Calculated properties

[r2SCAN on r2SCAN+rVV10 geometries] TiN(111), with a full layer of NH in the places of the next N, N atom (in C4H13N2Si; bonded to 2 C and Si; accepting an H bond from N; one of 2 alike) of the adsorbed product of the step N-H* + SiH(NMe2)3 → N-SiH(NMe2)2* + HNMe2, coverage 1.08 per nm² (remark: an idealized termination; the product may have lower forms; the hole is probably overscreened in this small cell): Bader charge of N (with the core hole, counting its charge) = -1.31 e, adsorbate's gain of Bader electrons with the core hole (which overstates the charge transfer) = 0.39
[r²SCAN] AlN (aluminum nitride), rhenium dopant on an aluminum site, q = +4: Bader charge of N (mean over 4 atoms 1.8 Å from the defect's centre) = -1.69 e, Bader charge of N (one atom 3.0 Å from the defect's centre) = -2.38 e, Bader charge of Al (mean over 12 atoms 3.2 Å from the defect's centre) = 2.40 e